DFT results

Crystal; Symmetry; Theory; Remark; Energy of mixing ΔE_mix (reference states: SnHg3Se4 and SnCd3Se4, both in space group I-42m) [meV per atom]
HgCd2SnSe4; I-4, no. 82; SCAN; doubtful: it includes the strain energy of another functional's geometry; 3.494
Hg2CdSnSe4; I-42m, no. 121; DFT-HSE06; -; 2.864